| Compound | System | Theory | Remark | Nuclear quadrupole coupling constant C_Q of ¹⁷O [MHz] |
|---|---|---|---|---|
| amorphous InGaZnO_x (In/Ga/Zn molar ratio 1/3/6) | O atom (bonded to 2 Ga and 1 Zn; 3.02 Å from the defect) at an O vacancy (charge 0; the missing O was bonded to 2 Ga and 2 Zn; nearest metals Ga at 1.5 Å, Zn at 1.6 Å, Zn at 2.3 Å, Ga at 2.7 Å and Ga at 3.5 Å) | LAK on r2SCAN geometries | such values missed their lab check; a learned potential made the glass | 5.17 |